{"compound": "Mn2 Na3 Se6 U1", "space_group": "C2/m", "method": "r²SCAN", "average Bader volume per Na atom [Å3]": 9.5, "average Bader volume per Mn atom [Å3]": 12.8, "average Bader volume per U atom [Å3]": 19.5, "average Bader volume per Se atom [Å3]": 34.6}
{"compound": "K2 Pa2 S5", "space_group": "Cmce", "method": "r2SCAN+rVV10", "average Bader volume per K atom [Å3]": 20.8, "average Bader volume per Pa atom [Å3]": 19.0, "average Bader volume per S atom [Å3]": 28.2}
{"compound": "Cr2 Ga1 O6", "space_group": "P42/mnm", "method": "r2SCAN+U", "average Bader volume per Ga atom [Å3]": 6.8, "average Bader volume per Cr atom [Å3]": 6.6, "average Bader volume per O atom [Å3]": 11.1}
{"compound": "Cr2 Mo1 O8 Pa1", "space_group": "C2", "method": "r2SCAN+U", "average Bader volume per Cr atom [Å3]": 7.8, "average Bader volume per Pa atom [Å3]": 14.6, "average Bader volume per Mo atom [Å3]": 9.7, "average Bader volume per O atom [Å3]": 11.2}
{"compound": "K5CoPoO2", "space_group": "P4/mmm", "method": "r2SCAN+rVV10", "average Bader volume per K atom [Å3]": 23.3, "average Bader volume per Co atom [Å3]": 34.0, "average Bader volume per Po atom [Å3]": 66.5, "average Bader volume per O atom [Å3]": 18.1}
{"compound": "delafossite palladium cobalt oxide", "space_group": "R-3m", "method": "r2SCAN+U", "average Bader volume per Co atom [Å3]": 7.0, "average Bader volume per Pd atom [Å3]": 15.7, "average Bader volume per O atom [Å3]": 9.2}
{"compound": "YRuCu", "space_group": "Imma", "method": "r²SCAN", "average Bader volume per Y atom [Å3]": 14.9, "average Bader volume per Ru atom [Å3]": 20.7, "average Bader volume per Cu atom [Å3]": 15.3}
{"compound": "strontium metatantalate", "space_group": "C2/m", "method": "r²SCAN", "average Bader volume per Sr atom [Å3]": 17.4, "average Bader volume per Ta atom [Å3]": 9.6, "average Bader volume per O atom [Å3]": 16.0}
{"compound": "Cu3Au12Zn", "space_group": "P4/mmm", "method": "r²SCAN", "average Bader volume per Cu atom [Å3]": 11.5, "average Bader volume per Au atom [Å3]": 17.8, "average Bader volume per Zn atom [Å3]": 11.4}
{"compound": "Cr1 O6 Ta1 Zr1", "space_group": "P42nm", "method": "r2SCAN+U", "average Bader volume per Cr atom [Å3]": 7.9, "average Bader volume per Zr atom [Å3]": 10.0, "average Bader volume per Ta atom [Å3]": 9.0, "average Bader volume per O atom [Å3]": 12.8}
{"compound": "CsPbBiTe3", "space_group": "P21/m", "method": "r2SCAN+rVV10", "average Bader volume per Cs atom [Å3]": 40.7, "average Bader volume per Pb atom [Å3]": 31.1, "average Bader volume per Bi atom [Å3]": 26.2, "average Bader volume per Te atom [Å3]": 48.3}
{"compound": "In1 S4 Sr2", "space_group": "P-1", "method": "r2SCAN+rVV10", "average Bader volume per Sr atom [Å3]": 18.9, "average Bader volume per In atom [Å3]": 17.6, "average Bader volume per S atom [Å3]": 30.1}